Computed values

At the Boltzmann equation in the hybrid HSE06 level, tetragonal Mg2SeS in P-4m2, no. 115 (temperature: 300) shows a mean lattice thermal conductivity at 300 K by the Boltzmann equation in HSE06 of 19.63 W/(m K), a lattice thermal conductivity in its worst direction at 300 K by the Boltzmann equation in HSE06 of 16.54 W/(m K), a ratio of the best direction's lattice thermal conductivity to the worst's at 300 K by the Boltzmann equation in HSE06 of 1.28 and a mean width of the phonons, as a share of their frequency, at 300 K by the Boltzmann equation in HSE06 of 0.73 %. At the Boltzmann equation in the hybrid HSE06 level, zircon-type LuVO4 in I41/amd (temperature: 300) shows a mean lattice thermal conductivity at 300 K by the Boltzmann equation in HSE06 of 6.39 W/(m K), a lattice thermal conductivity in its worst direction at 300 K by the Boltzmann equation in HSE06 of 5.97 W/(m K), a ratio of the best direction's lattice thermal conductivity to the worst's at 300 K by the Boltzmann equation in HSE06 of 1.21, a mean width of the phonons, as a share of their frequency, at 300 K by the Boltzmann equation in HSE06 of 2.26 % and a share of the lattice thermal conductivity that is tunnelling between modes at 300 K by the Boltzmann equation in HSE06 of 4.83 %. In experiments on it, the thermal conductivity is 9.77 W/(m K) (zircon type, along c). At the Boltzmann equation in the hybrid HSE06 level, rhombohedral Y4Ni3ZrO14 in R-3m, no. 166 (temperature: 300) shows a mean lattice thermal conductivity at 300 K by the Boltzmann equation in HSE06 of 3.01 W/(m K), a lattice thermal conductivity in its worst direction at 300 K by the Boltzmann equation in HSE06 of 2.90 W/(m K), a ratio of the best direction's lattice thermal conductivity to the worst's at 300 K by the Boltzmann equation in HSE06 of 1.12, a mean width of the phonons, as a share of their frequency, at 300 K by the Boltzmann equation in HSE06 of 4.14 % and a share of the lattice thermal conductivity that is tunnelling between modes at 300 K by the Boltzmann equation in HSE06 of 19.82 %. At the Boltzmann equation in the hybrid HSE06 level, CdAu2SnS4 in P2/c (temperature: 300) shows a mean lattice thermal conductivity at 300 K by the Boltzmann equation in HSE06 of 3.65 W/(m K), a lattice thermal conductivity in HSE06 at 300 K in the worst direction of 1.81 W/(m K), a ratio of the lattice thermal conductivity in HSE06 at 300 K in the best direction to that in the worst of 3.5, a mean width of the phonons, as a share of their frequency, in HSE06 at 300 K of 2.7 % and a share of the lattice thermal conductivity that is tunnelling between modes at 300 K by the Boltzmann equation in HSE06 of 4.76 %. At the Boltzmann equation in the hybrid HSE06 level, triclinic TaSbO5 in P-1, no. 2 (temperature: 300) shows a mean lattice thermal conductivity at 300 K by the Boltzmann equation in HSE06 of 16.24 W/(m K), a lattice thermal conductivity in HSE06 at 300 K in the worst direction of 12.5 W/(m K), a ratio of the best direction's lattice thermal conductivity to the worst's at 300 K by the Boltzmann equation in HSE06 of 1.59, a mean width of the phonons, as a share of their frequency, at 300 K by the Boltzmann equation in HSE06 of 1.00 % and a share of the lattice thermal conductivity that is tunnelling between modes at 300 K by the Boltzmann equation in HSE06 of 1.00 %. According to Boltzmann equation in the hybrid HSE06, tetragonal BeB2S4 in I-4, no. 82 (temperature: 300) has a mean lattice thermal conductivity at 300 K by the Boltzmann equation in HSE06 of 63.62 W/(m K), a lattice thermal conductivity in its worst direction at 300 K by the Boltzmann equation in HSE06 of 56.47 W/(m K), a ratio of the best direction's lattice thermal conductivity to the worst's at 300 K by the Boltzmann equation in HSE06 of 1.38, a mean width of the phonons, as a share of their frequency, at 300 K by the Boltzmann equation in HSE06 of 0.34 % and a share of the lattice thermal conductivity that is tunnelling between modes at 300 K by the Boltzmann equation in HSE06 of 0.17 %. At the Boltzmann equation in the hybrid HSE06 level, cubic Mg3BeS4 in P-43m, no. 215 (temperature: 300) shows a mean lattice thermal conductivity at 300 K by the Boltzmann equation in HSE06 of 25.07 W/(m K), a lattice thermal conductivity in HSE06 at 300 K in the worst direction of 25.1 W/(m K), a ratio of the best direction's lattice thermal conductivity to the worst's at 300 K by the Boltzmann equation in HSE06 of 1.00, a mean width of the phonons, as a share of their frequency, at 300 K by the Boltzmann equation in HSE06 of 0.67 % and a share of the lattice thermal conductivity that is tunnelling between modes at 300 K by the Boltzmann equation in HSE06 of 1.68 %. According to Boltzmann equation in the hybrid HSE06, rhombohedral MoBO3 in R-3c, no. 167 (temperature: 300) (remark: without scattering by spins) has a mean lattice thermal conductivity at 300 K by the Boltzmann equation in HSE06 of 36.16 W/(m K), a lattice thermal conductivity in its worst direction at 300 K by the Boltzmann equation in HSE06 of 33.37 W/(m K) and a ratio of the best direction's lattice thermal conductivity to the worst's at 300 K by the Boltzmann equation in HSE06 of 1.13. At the Boltzmann equation in the hybrid HSE06 level, orthorhombic MgSe2 in Pnnm, no. 58 (temperature: 300) shows a mean lattice thermal conductivity at 300 K by the Boltzmann equation in HSE06 of 6.78 W/(m K), a lattice thermal conductivity in its worst direction at 300 K by the Boltzmann equation in HSE06 of 5.50 W/(m K), a ratio of the best direction's lattice thermal conductivity to the worst's at 300 K by the Boltzmann equation in HSE06 of 1.52, a mean width of the phonons, as a share of their frequency, at 300 K by the Boltzmann equation in HSE06 of 1.79 % and a share of the lattice thermal conductivity that is tunnelling between modes at 300 K by the Boltzmann equation in HSE06 of 1.55 %. At the Boltzmann equation in the hybrid HSE06 level, monoclinic Pt2Ga2O7 in C2/m, no. 12 (temperature: 300) shows a mean lattice thermal conductivity at 300 K by the Boltzmann equation in HSE06 of 23.20 W/(m K), a lattice thermal conductivity in HSE06 at 300 K in the worst direction of 3.67 W/(m K), a ratio of the lattice thermal conductivity in HSE06 at 300 K in the best direction to that in the worst of 13.8, a mean width of the phonons, as a share of their frequency, in HSE06 at 300 K of 0.9 % and a share of the lattice thermal conductivity that is tunnelling between modes at 300 K by the Boltzmann equation in HSE06 of 1.27 %. According to Boltzmann equation in the hybrid HSE06, wurtzite BeS (temperature: 300) has a mean lattice thermal conductivity at 300 K by the Boltzmann equation in HSE06 of 133.88 W/(m K), a lattice thermal conductivity in its worst direction at 300 K by the Boltzmann equation in HSE06 of 128.86 W/(m K), a ratio of the best direction's lattice thermal conductivity to the worst's at 300 K by the Boltzmann equation in HSE06 of 1.06, a mean width of the phonons, as a share of their frequency, at 300 K by the Boltzmann equation in HSE06 of 0.32 % and a share of the lattice thermal conductivity that is tunnelling between modes at 300 K by the Boltzmann equation in HSE06 of 0.03 %. According to Boltzmann equation in the hybrid HSE06, ZnGa2GeN4 in Pmn21 (temperature: 300) has a mean lattice thermal conductivity at 300 K by the Boltzmann equation in HSE06 of 92.74 W/(m K), a lattice thermal conductivity in its worst direction at 300 K by the Boltzmann equation in HSE06 of 90.18 W/(m K), a ratio of the best direction's lattice thermal conductivity to the worst's at 300 K by the Boltzmann equation in HSE06 of 1.06, a mean width of the phonons, as a share of their frequency, at 300 K by the Boltzmann equation in HSE06 of 0.45 % and a share of the lattice thermal conductivity that is tunnelling between modes at 300 K by the Boltzmann equation in HSE06 of 0.25 %. At the Boltzmann equation in the hybrid HSE06 level, Li2CuVSe2S2 in Cmm2 (temperature: 300) shows a mean lattice thermal conductivity at 300 K by the Boltzmann equation in HSE06 of 4.49 W/(m K), a lattice thermal conductivity in its worst direction at 300 K by the Boltzmann equation in HSE06 of 2.49 W/(m K), a ratio of the best direction's lattice thermal conductivity to the worst's at 300 K by the Boltzmann equation in HSE06 of 3.27, a mean width of the phonons, as a share of their frequency, at 300 K by the Boltzmann equation in HSE06 of 2.58 % and a share of the lattice thermal conductivity that is tunnelling between modes at 300 K by the Boltzmann equation in HSE06 of 1.48 %. At the Boltzmann equation in the hybrid HSE06 level, monoclinic HfSnO4 in P2/c, no. 13 (temperature: 300) shows a mean lattice thermal conductivity at 300 K by the Boltzmann equation in HSE06 of 16.36 W/(m K), a lattice thermal conductivity in HSE06 at 300 K in the worst direction of 13.3 W/(m K), a ratio of the best direction's lattice thermal conductivity to the worst's at 300 K by the Boltzmann equation in HSE06 of 1.41, a mean width of the phonons, as a share of their frequency, at 300 K by the Boltzmann equation in HSE06 of 1.08 % and a share of the lattice thermal conductivity that is tunnelling between modes at 300 K by the Boltzmann equation in HSE06 of 1.89 %.